single F-for-O substitution in amorphous-phase Ga2O3, charge -1, as a fluoride ion, with two electrons trapped near it, with F bonded to Ga at 1.92 Å, Ga at 2.11 Å by r2SCAN meta-GGA (remark: a learned potential made the glass) -> harmonic frequency of the defect's highest localized mode with the host clamped 406 cm-1, Bader charge of that F -0.81 e
interstitial O in amorphous In-Ga-O with an In/Ga atomic ratio of 1/2, site with a peroxo group for q = 0, binding Ga (1.93 Å) and In (2.58 Å) through one O, and two In (2.09, 2.22 Å) through the other by HISS (remark: a learned potential made the glass; not checked against measurements, and a related check on crystals missed; a single hole may be bound too weakly; one site in one model) -> (0/−) thermodynamic transition level below the conduction band edge 0.80 eV, (−/2−) thermodynamic transition level below the conduction band edge 2.10 eV, (0/−) thermodynamic transition level above the valence band edge 2.92 eV, (−/2−) thermodynamic transition level above the valence band edge 1.63 eV
otherwise H-covered Si(001)-2×1, reaction PH3(g) → PH2* + H* (dissociative adsorption) at the two atoms of one dimer (bare Ge and bare Ge), 2.36 nm² cell by ωB97M-V//r²SCAN+rVV10 (remark: not checked against measurements) -> reactant adsorption energy (negative if bound) -0.98 eV, E(product) − E(separated reactants) -1.93 eV
near-interface Si vacancy in Si3N4/Si(001), depth 2.5 Å in Si (interface 2), site coordinated by 4 Si by r2SCAN meta-GGA (remark: one site in one model; one charge is only metastable; includes a wider rearrangement of the stack; not converged with the cell's size; the same calculation in HSE06 missed its lab check) -> (0/-1) charge transition level above the Si VBM 0.81 eV
clean Ru(0001), ordered monolayer of the sulfonic acid C4H10O3S (R-SO3H → RSO3* + ½ H2, R = butyl), Γ = 3.17 molecules nm⁻², 1/cell by BEEF-vdW on rev-vdW-DF2 geometries (remark: this kind of calculation missed its lab check; such changes were mostly too negative) -> work function change upon coating -2.21 eV
parallel bilayer of boron phosphide on WS2 in AbA Ca stacking, bottom-up stacking notation, uppercase anions, strained into a commensurate 1×1 cell by rev-vdW-DF2 (remark: not checked against measurements; sensitive to the choice of valence shells) -> energy relative to AbA Bc stacking 41.08 meV per unit cell, d_int (distance between the layers' facing atomic planes) 3.554 angstrom
wz-Al0.67Sc0.33N with a cation-site Lu concentration of 16.7%, fully relaxed Al24Sc16Lu8N48 supercell, one special quasi-random structure by r2SCAN meta-GGA (remark: the same calculation in r2SCAN+rVV10 missed its lab check) -> ordinary component of the high-frequency dielectric tensor, E ⊥ c 5.31, high-frequency relative permittivity ε∞ along c 5.57
clean W(110), (tert-butylimido)tris(dimethylamido)tantalum adsorbed on a full inhibitor layer of aniline (bound by aniline → C6H6N* + ½ H2; 2.0 per nm²), less one molecule per cell,, surface cell area 1.48 nm², p = 10 Pa by transition-state theory on rev-vdW-DF2//r²SCAN+rVV10 (remark: not checked against measurements; with estimated vibrations) -> log10 of the equilibrium fractional coverage of the molecular (non-dissociated) precursor state at 250 °C, ignoring its reactions -0.4